First-principles data

Calculations on orthorhombic Ta5WAs6 (space group Amm2, #38) with vdW-DF-C09 (remark: doubtful: it includes the strain energy of another functional's geometry) yield a mixing enthalpy with respect to Cmcm WAs and Cmcm TaAs of -13.41 meV atom⁻¹.